Simulation summary

According to rev-vdW-DF2, the reaction CCHCHCHCCHCH2CO* + O* → CCHCHCHCCCH2CO* + OH* on the Rh(211) surface (remark: not checked against measurements) has a reaction energy with each species adsorbed separately of -0.22 eV.